Calculated properties

[r2SCAN] alpha-Cu2P2O7 [C2/c]: % change in a per 1% change in cell volume = 0.66, Δb/b (%) per 1% ΔV/V = 0.09, percent expansion of the c axis for 1% volume expansion = 0.47
[r2SCAN] GaHg2CuS4 [I-4, No. 82]: % change in a per 1% change in cell volume = 0.30, percent expansion of the c axis for 1% volume expansion = 0.39
[r2SCAN] orthorhombic PdSi: % change in a per 1% change in cell volume = 0.31, Δb/b (%) per 1% ΔV/V = 0.47, percent expansion of the c axis for 1% volume expansion = 0.23
[r2SCAN] FeCrP [Pnma, No. 62]: % change in a per 1% change in cell volume = 0.40, Δb/b (%) per 1% ΔV/V = 0.31, percent expansion of the c axis for 1% volume expansion = 0.29